Calculated properties

PBE0-D3(BJ)//ωB97X-D3(BJ) gives the gas-phase ion-pair formation e⁻ + SnMe(CF3) → Sn(CF3)⁺ + CH3⁻ + e⁻ (remark: not checked against measurements) a thermochemical threshold energy at 0 K of 10.14 eV.